Relaxed structures from a DFT study of S on Si's site at the Lomer edge dislocation in Si (Fd-3m)

They can include metastable forms and reference structures, such as a clean host or a free molecule. Learned potentials proposed many of the starting structures, and made any amorphous part.

The defect in the dipole's cell (SSi559), relaxed in r2SCAN:
560
Lattice="19.118 -19.3038 -1.9265 19.1181 19.3038 1.9234 0 0 15.3992" pbc="T T T"
Si 19.2 -17.251 -0.002
Si 21.217 -15.867 -0.003
Si 17.392 -15.842 -0.001
Si 15.896 -11.678 0.002
Si 19.629 -11.74 -0.003
Si 23.471 -11.733 -0.003
Si 12.106 -11.579 -0.01
Si 25.452 -10.368 -0.003
Si 10.192 -10.294 -0.005
Si 14.038 -10.312 -0.011
Si 17.786 -10.317 -0.002
Si 21.554 -10.345 -0.003
Si 8.275 -6.474 -0.002
Si 12.118 -6.472 -0.003
Si 15.828 -6.312 -0.003
Si 19.535 -6.194 -0.002
Si 23.399 -6.163 -0.003
Si 27.35 -6.032 -0.003
Si 31.271 -6.031 -0.004
Si 10.196 -5.239 -0.003
Si 6.492 -5.024 -0.002
Si 13.901 -5.022 -0.003
Si 17.583 -4.818 -0.003
Si 21.4 -4.806 -0.003
Si 25.293 -4.736 -0.004
Si 33.331 -4.734 -0.005
Si 29.312 -4.569 -0.003
Si 9.007 -1.244 -0.002
Si 11.389 -1.244 -0.002
Si 5.411 -0.766 -0.002
Si 14.983 -0.764 -0.003
Si 1.538 -0.71 -0.002
Si 18.849 -0.707 -0.003
Si 22.719 -0.666 -0.004
Si 35.899 -0.665 -0.006
Si 26.659 -0.524 -0.015
Si 31.954 -0.522 -0.016
Si 18.851 -18.594 1.923
Si 17.583 -14.486 1.923
Si 21.398 -14.496 1.922
Si 19.535 -13.106 1.923
Si 23.399 -13.135 1.922
Si 15.83 -12.993 1.924
Si 10.195 -9.015 1.923
Si 14.044 -9.021 1.916
Si 17.786 -8.982 1.923
Si 21.555 -8.954 1.922
Si 25.451 -8.933 1.922
Si 29.311 -8.925 1.921
Si 8.263 -7.751 1.921
Si 12.126 -7.75 1.921
Si 15.89 -7.63 1.919
Si 19.631 -7.56 1.922
Si 23.474 -7.566 1.921
Si 27.377 -7.48 1.921
Si 10.197 -3.994 1.923
Si 6.586 -3.723 1.923
Si 13.811 -3.721 1.922
Si 17.394 -3.462 1.923
Si 21.219 -3.435 1.921
Si 25.166 -3.334 1.916
Si 33.454 -3.328 1.915
Si 29.308 -3.104 1.92
Si 8.508 -2.479 1.922
Si 11.886 -2.479 1.923
Si 4.988 -2.1 1.923
Si 15.409 -2.097 1.922
Si 19.202 -2.05 1.922
Si 23.058 -2.016 1.922
Si 35.565 -2.016 1.92
Si 27.062 -1.879 1.918
Si 31.554 -1.877 1.917
Si 7.942 1.895 1.923
Si 12.453 1.895 1.922
Si 3.94 2.021 1.923
Si 16.45 2.021 1.922
Si 20.301 2.049 1.922
Si 24.09 2.093 1.926
Si 34.524 2.099 1.925
Si 27.609 2.474 1.947
Si 31.007 2.474 1.947
Si 10.198 3.112 1.922
Si 6.046 3.342 1.923
Si 14.346 3.346 1.922
Si 18.288 3.44 1.922
Si 22.106 3.462 1.924
Si 25.687 3.716 1.933
Si 32.926 3.72 1.932
Si 8.259 7.485 1.923
Si 12.13 7.485 1.922
Si 16.034 7.571 1.922
Si 19.874 7.564 1.922
Si 23.607 7.624 1.925
Si 27.398 7.723 1.914
Si 10.195 8.929 1.923
Si 14.056 8.937 1.922
Si 17.95 8.96 1.922
Si 21.718 8.986 1.922
Si 25.465 8.99 1.913
Si 23.683 12.991 1.921
Si 16.107 13.142 1.922
Si 19.974 13.11 1.922
Si 18.11 14.499 1.922
Si 21.929 14.485 1.922
Si 29.308 3.966 1.975
Si 19.202 -17.25 3.847
Si 21.218 -15.867 3.847
Si 17.392 -15.843 3.847
Si 15.897 -11.679 3.848
Si 19.633 -11.738 3.847
Si 23.473 -11.732 3.847
Si 12.127 -11.556 3.848
Si 25.453 -10.366 3.847
Si 14.051 -10.296 3.848
Si 17.787 -10.318 3.848
Si 21.557 -10.343 3.847
Si 8.275 -6.477 3.848
Si 12.118 -6.475 3.847
Si 15.824 -6.318 3.847
Si 19.535 -6.193 3.847
Si 23.4 -6.161 3.845
Si 27.349 -6.031 3.845
Si 31.271 -6.031 3.845
Si 10.196 -5.242 3.847
Si 6.493 -5.026 3.848
Si 13.9 -5.024 3.847
Si 17.579 -4.822 3.847
Si 21.4 -4.804 3.846
Si 25.293 -4.733 3.843
Si 33.33 -4.731 3.842
Si 29.311 -4.569 3.845
Si 9.007 -1.245 3.847
Si 11.389 -1.244 3.848
Si 5.414 -0.767 3.848
Si 14.98 -0.764 3.847
Si 1.542 -0.711 3.848
Si 18.845 -0.709 3.847
Si 22.714 -0.667 3.848
Si 35.904 -0.666 3.846
Si 7.549 0.544 3.848
Si 12.848 0.545 3.847
Si 3.606 0.667 3.849
Si 16.788 0.669 3.846
Si 20.657 0.708 3.847
Si 34.095 0.765 3.849
Si 10.196 4.573 3.848
Si 6.173 4.741 3.848
Si 14.216 4.743 3.847
Si 18.104 4.81 3.847
Si 21.915 4.818 3.848
Si 8.235 6.037 3.848
Si 12.157 6.038 3.847
Si 16.107 6.17 3.847
Si 19.967 6.198 3.847
Si 23.67 6.309 3.848
Si 27.385 6.465 3.85
Si 31.232 6.467 3.849
Si 21.721 10.321 3.847
Si 25.464 10.281 3.84
Si 14.054 10.372 3.847
Si 17.951 10.351 3.847
Si 16.033 11.739 3.846
Si 19.876 11.743 3.847
Si 23.618 11.672 3.842
Si 12.129 11.824 3.847
Si 22.119 15.841 3.847
Si 18.289 15.871 3.846
Si 20.309 17.249 3.847
Si 26.653 -0.545 3.851
Si 31.961 -0.544 3.85
Si 24.524 0.763 3.85
Si 28.118 1.235 3.858
Si 30.497 1.236 3.859
Si 25.598 5.023 3.852
Si 33.02 5.026 3.852
Si 29.309 5.243 3.869
Si 18.851 -18.595 5.771
Si 17.583 -14.485 5.771
Si 21.398 -14.496 5.772
Si 19.535 -13.106 5.772
Si 23.4 -13.135 5.772
Si 15.83 -12.993 5.771
Si 10.195 -9.015 5.773
Si 14.044 -9.02 5.779
Si 17.787 -8.981 5.772
Si 21.557 -8.951 5.772
Si 25.451 -8.931 5.772
Si 29.311 -8.923 5.771
Si 8.262 -7.751 5.774
Si 12.126 -7.75 5.774
Si 15.89 -7.63 5.776
Si 19.632 -7.559 5.772
Si 23.476 -7.562 5.772
Si 27.377 -7.478 5.772
Si 10.197 -3.994 5.772
Si 6.586 -3.724 5.772
Si 13.81 -3.721 5.772
Si 17.393 -3.463 5.771
Si 21.216 -3.437 5.772
Si 25.158 -3.344 5.772
Si 33.462 -3.34 5.771
Si 29.308 -3.11 5.772
Si 8.508 -2.479 5.772
Si 11.886 -2.479 5.772
Si 4.989 -2.101 5.773
Si 15.408 -2.097 5.771
Si 19.2 -2.051 5.771
Si 23.055 -2.02 5.772
Si 35.568 -2.02 5.771
Si 27.052 -1.898 5.772
Si 31.564 -1.898 5.771
Si 7.943 1.895 5.772
Si 12.452 1.895 5.772
Si 3.941 2.021 5.773
Si 16.449 2.021 5.771
Si 20.3 2.05 5.772
Si 24.091 2.096 5.772
Si 34.523 2.1 5.771
Si 27.613 2.475 5.771
Si 31.002 2.477 5.772
Si 10.198 3.112 5.772
Si 6.047 3.343 5.773
Si 14.345 3.346 5.772
Si 18.287 3.441 5.771
Si 22.106 3.461 5.771
Si 25.69 3.717 5.772
Si 32.924 3.721 5.771
Si 29.307 3.98 5.771
Si 8.259 7.485 5.773
Si 12.129 7.486 5.772
Si 16.032 7.572 5.772
Si 19.871 7.566 5.772
Si 23.606 7.624 5.772
Si 27.377 7.746 5.772
Si 10.195 8.931 5.773
Si 14.055 8.939 5.772
Si 17.948 8.962 5.772
Si 21.717 8.986 5.772
Si 25.453 9.006 5.772
Si 29.311 9.008 5.771
Si 23.687 12.984 5.771
Si 16.106 13.144 5.769
Si 19.974 13.111 5.771
Si 18.11 14.5 5.771
Si 21.932 14.48 5.771
Si 19.2 -17.251 7.696
Si 21.217 -15.867 7.696
Si 17.392 -15.842 7.695
Si 15.897 -11.678 7.694
Si 19.63 -11.739 7.697
Si 23.472 -11.732 7.697
Si 12.106 -11.579 7.705
Si 25.452 -10.367 7.697
Si 10.192 -10.294 7.701
Si 14.039 -10.311 7.706
Si 17.786 -10.316 7.697
Si 21.555 -10.344 7.697
Si 8.275 -6.473 7.698
Si 12.118 -6.472 7.697
Si 15.828 -6.311 7.698
Si 19.536 -6.193 7.698
Si 23.4 -6.161 7.7
Si 27.349 -6.031 7.698
Si 31.271 -6.031 7.697
Si 10.196 -5.239 7.698
Si 6.491 -5.024 7.698
Si 13.902 -5.022 7.698
Si 17.583 -4.817 7.698
Si 21.401 -4.804 7.698
Si 25.294 -4.733 7.701
Si 33.329 -4.731 7.7
Si 29.311 -4.569 7.698
Si 9.007 -1.245 7.697
Si 11.389 -1.244 7.697
Si 5.414 -0.767 7.698
Si 14.98 -0.764 7.697
Si 1.542 -0.711 7.698
Si 18.845 -0.709 7.697
Si 22.714 -0.667 7.697
Si 35.904 -0.666 7.695
Si 26.653 -0.545 7.693
Si 31.961 -0.544 7.692
Si 7.549 0.544 7.697
Si 12.848 0.545 7.697
Si 3.606 0.667 7.698
Si 16.788 0.669 7.696
Si 20.657 0.708 7.696
Si 24.524 0.763 7.693
Si 34.095 0.766 7.692
Si 28.118 1.235 7.685
Si 30.497 1.237 7.684
Si 10.195 4.573 7.697
Si 6.173 4.741 7.698
Si 14.216 4.743 7.697
Si 18.104 4.81 7.696
Si 21.915 4.818 7.695
Si 25.598 5.023 7.691
Si 33.02 5.026 7.69
Si 29.309 5.243 7.673
Si 8.235 6.037 7.698
Si 12.157 6.038 7.697
Si 16.107 6.17 7.697
Si 19.967 6.198 7.696
Si 23.67 6.309 7.695
Si 27.385 6.465 7.693
Si 31.232 6.467 7.693
Si 21.72 10.322 7.696
Si 25.463 10.282 7.703
Si 14.054 10.374 7.697
Si 17.949 10.354 7.697
Si 16.03 11.743 7.697
Si 19.875 11.745 7.697
Si 23.617 11.673 7.7
Si 12.129 11.825 7.698
Si 22.121 15.84 7.696
Si 18.292 15.869 7.697
Si 20.311 17.248 7.696
Si 18.844 -18.593 9.621
Si 17.58 -14.488 9.62
Si 21.395 -14.497 9.622
Si 19.533 -13.107 9.622
Si 23.398 -13.136 9.621
Si 15.836 -12.987 9.619
Si 10.195 -9.01 9.622
Si 14.048 -9.015 9.623
Si 17.786 -8.982 9.622
Si 21.556 -8.954 9.622
Si 25.451 -8.932 9.622
Si 29.311 -8.925 9.621
Si 8.261 -7.748 9.624
Si 12.128 -7.747 9.623
Si 15.893 -7.626 9.623
Si 19.632 -7.56 9.622
Si 23.474 -7.566 9.623
Si 27.377 -7.48 9.622
Si 10.197 -3.992 9.622
Si 6.586 -3.722 9.623
Si 13.811 -3.719 9.622
Si 17.395 -3.46 9.623
Si 21.219 -3.435 9.624
Si 25.166 -3.334 9.629
Si 33.454 -3.328 9.628
Si 29.308 -3.104 9.623
Si 8.508 -2.477 9.622
Si 11.886 -2.477 9.623
Si 4.987 -2.099 9.623
Si 15.409 -2.095 9.622
Si 19.203 -2.049 9.622
Si 23.058 -2.016 9.623
Si 35.565 -2.016 9.621
Si 27.062 -1.878 9.626
Si 31.554 -1.877 9.625
Si 7.942 1.895 9.622
Si 12.453 1.895 9.622
Si 3.94 2.021 9.623
Si 16.45 2.021 9.621
Si 20.301 2.049 9.621
Si 24.089 2.093 9.617
Si 34.523 2.099 9.616
Si 27.609 2.474 9.595
Si 31.007 2.474 9.596
Si 10.198 3.112 9.622
Si 6.046 3.343 9.622
Si 14.346 3.346 9.621
Si 18.288 3.44 9.621
Si 22.106 3.462 9.619
Si 25.687 3.716 9.61
Si 32.926 3.721 9.61
Si 29.308 3.966 9.567
Si 8.259 7.485 9.623
Si 12.13 7.486 9.622
Si 16.033 7.572 9.622
Si 19.873 7.565 9.621
Si 23.607 7.624 9.617
Si 27.397 7.724 9.628
Si 10.195 8.93 9.623
Si 14.056 8.938 9.622
Si 17.949 8.961 9.621
Si 21.718 8.987 9.62
Si 25.465 8.99 9.63
Si 23.683 12.991 9.622
Si 16.105 13.145 9.626
Si 19.974 13.111 9.623
Si 18.109 14.501 9.623
Si 21.929 14.485 9.622
Si 19.173 -17.248 11.547
Si 21.201 -15.867 11.546
Si 17.358 -15.837 11.547
Si 15.897 -11.68 11.547
Si 19.631 -11.74 11.547
Si 23.472 -11.733 11.546
Si 12.119 -11.561 11.547
Si 25.452 -10.367 11.546
Si 10.193 -10.29 11.547
Si 14.049 -10.301 11.547
Si 17.787 -10.317 11.547
Si 21.555 -10.345 11.547
Si 8.275 -6.472 11.548
Si 12.118 -6.47 11.547
Si 15.828 -6.311 11.547
Si 19.535 -6.193 11.547
Si 23.399 -6.163 11.548
Si 27.35 -6.032 11.547
Si 31.271 -6.031 11.546
Si 10.196 -5.238 11.547
Si 6.491 -5.023 11.548
Si 13.902 -5.021 11.547
Si 17.583 -4.818 11.547
Si 21.4 -4.806 11.547
Si 25.293 -4.736 11.548
Si 33.331 -4.734 11.547
Si 29.311 -4.568 11.546
Si 9.007 -1.244 11.547
Si 11.39 -1.243 11.547
Si 5.411 -0.766 11.548
Si 14.983 -0.763 11.547
Si 1.538 -0.709 11.549
Si 18.85 -0.707 11.548
Si 22.719 -0.666 11.549
Si 35.899 -0.665 11.547
Si 7.547 0.545 11.547
Si 12.849 0.545 11.547
Si 3.602 0.667 11.548
Si 16.792 0.669 11.546
Si 20.664 0.708 11.545
Si 24.53 0.766 11.543
Si 34.089 0.769 11.542
Si 28.125 1.275 11.527
Si 30.488 1.279 11.529
Si 10.196 4.573 11.547
Si 6.171 4.741 11.547
Si 14.217 4.742 11.547
Si 18.107 4.808 11.547
Si 21.918 4.817 11.544
Si 25.588 5.023 11.53
Si 33.03 5.026 11.529
Si 29.309 5.223 11.452
Si 8.234 6.037 11.547
Si 12.158 6.037 11.547
Si 16.109 6.169 11.547
Si 19.969 6.198 11.546
Si 23.664 6.315 11.543
Si 21.721 10.321 11.546
Si 25.46 10.287 11.547
Si 14.054 10.372 11.547
Si 17.951 10.351 11.547
Si 16.033 11.739 11.548
Si 19.875 11.743 11.547
Si 23.614 11.676 11.546
Si 12.129 11.824 11.548
Si 22.118 15.843 11.547
Si 18.289 15.871 11.548
Si 20.308 17.251 11.547
Si 26.659 -0.523 11.559
Si 31.954 -0.521 11.559
Si 27.384 6.446 11.565
Si 31.234 6.448 11.564
Si 18.845 -18.594 13.473
Si 17.58 -14.488 13.473
Si 21.395 -14.497 13.471
Si 19.532 -13.107 13.471
Si 23.398 -13.136 13.471
Si 15.836 -12.987 13.475
Si 10.195 -9.01 13.473
Si 14.048 -9.015 13.471
Si 17.786 -8.982 13.472
Si 21.556 -8.954 13.472
Si 25.451 -8.933 13.471
Si 29.311 -8.925 13.471
Si 8.261 -7.748 13.472
Si 12.128 -7.747 13.471
Si 15.893 -7.626 13.472
Si 19.632 -7.561 13.472
Si 23.474 -7.566 13.472
Si 27.377 -7.48 13.471
Si 10.197 -3.992 13.472
Si 6.586 -3.722 13.473
Si 13.811 -3.719 13.472
Si 17.395 -3.461 13.472
Si 21.218 -3.437 13.472
Si 25.161 -3.339 13.472
Si 33.459 -3.334 13.471
Si 29.308 -3.107 13.471
Si 8.508 -2.477 13.472
Si 11.886 -2.477 13.472
Si 4.987 -2.1 13.473
Si 15.409 -2.096 13.471
Si 19.203 -2.05 13.472
Si 23.058 -2.019 13.472
Si 35.566 -2.019 13.47
Si 27.057 -1.886 13.471
Si 31.559 -1.887 13.471
Si 7.939 1.895 13.472
Si 12.457 1.896 13.472
Si 3.928 2.022 13.473
Si 16.462 2.022 13.471
Si 20.328 2.051 13.472
Si 24.14 2.094 13.471
Si 34.471 2.099 13.47
Si 27.618 2.48 13.471
Si 30.987 2.493 13.471
Si 10.198 3.113 13.472
Si 6.041 3.343 13.472
Si 14.352 3.347 13.471
Si 18.305 3.44 13.471
Si 22.138 3.468 13.471
Si 25.712 3.761 13.471
Si 32.899 3.766 13.471
S 29.302 4.002 13.472
Si 8.259 7.485 13.472
Si 12.13 7.485 13.472
Si 16.033 7.571 13.472
Si 19.873 7.564 13.471
Si 23.606 7.622 13.471
Si 27.385 7.742 13.471
Si 10.195 8.93 13.472
Si 14.055 8.938 13.472
Si 17.95 8.96 13.472
Si 21.717 8.986 13.471
Si 25.454 9.001 13.471
Si 23.683 12.991 13.471
Si 16.107 13.142 13.473
Si 19.974 13.11 13.472
Si 18.11 14.5 13.472
Si 21.929 14.485 13.472
Si 7.547 0.544 15.397
Si 12.849 0.545 15.397
Si 3.603 0.667 15.398
Si 16.792 0.669 15.396
Si 20.664 0.708 15.398
Si 24.53 0.766 15.399
Si 34.089 0.769 15.399
Si 28.125 1.275 15.415
Si 30.488 1.278 15.413
Si 10.195 4.573 15.397
Si 6.171 4.741 15.397
Si 14.217 4.742 15.396
Si 18.107 4.808 15.396
Si 21.919 4.816 15.398
Si 25.588 5.023 15.412
Si 33.03 5.026 15.412
Si 8.234 6.036 15.397
Si 12.158 6.037 15.396
Si 16.109 6.169 15.396
Si 19.97 6.197 15.395
Si 23.665 6.315 15.399
Si 27.384 6.446 15.377
Si 31.234 6.448 15.377
Si 21.721 10.321 15.396
Si 25.46 10.287 15.395
Si 14.054 10.372 15.397
Si 17.951 10.351 15.397
Si 16.033 11.739 15.397
Si 19.875 11.743 15.396
Si 23.614 11.676 15.395
Si 12.129 11.824 15.397
Si 22.119 15.842 15.397
Si 18.291 15.869 15.397
Si 20.309 17.249 15.396
Si 29.31 5.223 15.489
